Simulation summary

Task: estimate the PET-MAD-S 1.6 (machine-learned potential) result for Mg2TeS (space group P-4m2, tetragonal).
Answer: E_mix (ref. MgTe and MgS, both F-43m) 49.24 meV/atom

Q: What does AM05 give for Mg4Te3S (space group P-43m, cubic)?
A: The E_mix (ref. MgTe and MgS, both F-43m) is 31.70 meV/atom.